{"compound": "cubic Y2O3", "space_group": "Ia-3", "system": "Al on Y's site next to a vacancy of O, charge -2, on the Y site with 6 O at 2.25 to 2.33 Å", "method": "r2SCAN meta-GGA", "remark": "such values missed their lab check, which had only other elements", "initial-state Y 3d ΔBE referenced to the defect-free host (1 atom, distance to defect center 3.0 Å, algebraic minimum over 2 nonequivalent sites at that distance) [eV]": -0.58, "Y 3d BE(defective) − BE(pristine), initial state only, single atom, higher-valued of 2 kinds of site at 3.0 Å from the defect centre [eV]": -0.46, "initial-state Y 3d core-level binding energy shift relative to the pristine crystal for an atom 3.1 Å from the defect center [eV]": -0.52, "initial-state Y 3d core-level binding energy shift relative to the pristine crystal for an atom 3.6 Å from the defect center [eV]": -0.58, "initial-state Y 3d core-level binding energy shift relative to the pristine crystal for an atom 3.7 Å from the defect center [eV]": -0.52, "initial-state Y 3d ΔBE referenced to the defect-free host (1 atom, distance to defect center 4.1 Å, algebraic minimum over 2 nonequivalent sites at that distance) [eV]": -0.80}